First-principles data

According to HISS, Cs2Cd3Te4 [Ibam, No. 72] (r2SCAN+rVV10 optimized structure) has a computed band gap Eg of 2.8 eV. As measured, it has a band gap of 2.45 eV (direct).